DFT results

## Ge2SiS6 [C2/c, #15]
r2SCAN+rVV10 results
magnetic moment: 0.00 μB/atom